Computed values

| compound | space group | method | formation enthalpy [eV/atom] | measured |
|---|---|---|---|---|
| NpNiGa5 | P4/mmm | r2SCAN | -0.44 | - |
| NiTi₂ | No. 70 | PBE | -0.28 | NiTi2 (Fd-3m): formation enthalpy = -83.68 kJ/mol (298 K) |
| KTiF4 | Amm2 | r2SCAN+U | -3.52 | - |
| Ca2SiB2O7 | P21/c | r2SCAN | -3.05 | - |